Computed values

K2NaSbSeS3 (Pnma) by a symmetry test for piezoelectricity => maximum energy harvesting figure of merit e31,f²/ε 0.0 GPa, hydrostatic piezoelectric coefficient d_h 0.0 pC/N, largest shear component of the piezoelectric tensor d_ij 0.0 pC/N, max. thickness-shear k² 0.0 %
BaO (P63/mmc) by a symmetry test for piezoelectricity => maximum energy harvesting figure of merit e31,f²/ε 0.0 GPa, hydrostatic piezoelectric coefficient d_h 0.0 pC/N, largest shear component of the piezoelectric tensor d_ij 0.0 pC/N, max. thickness-shear k² 0.0 %
orthorhombic FeYO₃ by a symmetry test for piezoelectricity => maximum energy harvesting figure of merit e31,f²/ε 0.0 GPa, hydrostatic piezoelectric coefficient d_h 0.0 pC/N, largest shear component of the piezoelectric tensor d_ij 0.0 pC/N, max. thickness-shear k² 0.0 %